Computed values

We ran HSE06 on Ag2Sc2S3Se [C2, no. 5] (-2% (001) biaxial strain) and found that its calculated energy band gap is 2.66 eV.
We ran DD-r2SCANH on Ag2CdZrS4 [I-42m] (-0.5% biaxial strain in the (100) plane) and found that its calculated energy band gap is 2.68 eV.
When Na2TlInBr4 [P2/m, no. 10] is calculated with HSE06, the calculated energy band gap is 3.17 eV.
We ran HSE06 on LiAs3 [C2/m, no. 12] and found that its calculated energy band gap is 0.00 eV.